Q: What does DFT (PBE) give for orthorhombic ordered Ge0.5Si0.5O2 (space group Cmmm, no. 65) ((100) plane strained biaxially by -2%)?
A: The calculated band gap is 3.40 eV.

Task: estimate the SCAN result for tetragonal CrAlHfN3 (space group I4mm, no. 107) (remark: doubtful: the cell isn't fully relaxed).
Answer: magnetic moment 0.09 μB per atom

Task: estimate the r2SCAN meta-GGA result for Na2PtO3 (space group Fddd) (-3% biaxial strain in the (001) plane) (remark: doubtful).
Answer: electron effective mass 1.63 electron masses

Q: What does DFT (PBE) give for Na2NiO2 (space group Immm)?
A: The formation energy is -1.20 eV per atom.

Q: What does PBE+D3(BJ) give for WVS4 (space group P-6m2) (+4.5% shear strain between [0001] and [11-20])?
A: The density of states within about 0.2 eV of the Fermi level is 0.300 states/eV per atom, the spin polarisation near the Fermi level is -38.61 %, the largest spin moment on one atom is 0.675 μB, the energy relative to the unstrained cell is 1.825 meV/atom and the shear stress is 0.699 GPa.

Task: estimate the r2SCAN meta-GGA result for trigonal NbZr2O6 (space group P-3m1, no. 164).
Answer: formation energy -3.34 eV per atom

Q: What does DFT (PBEsol) give for rhombohedral Co3PtSi4 (space group R3, no. 146)?
A: The volume is 11.5 Å³ per atom.

Q: What does DFT (PBEsol) give for Mn2Fe3Pd7 (space group Fmmm) (remark: not the ground state)?
A: The density is 10.26 g/cm³, the mean distance to the nearest neighbour is 2.651 Å, the lattice constant a is 5.440 Å, the lattice constant b is 7.378 Å, the lattice constant c is 16.48 Å and the mean distance from the Pd site to its 12 nearest neighbours is 2.693 Å.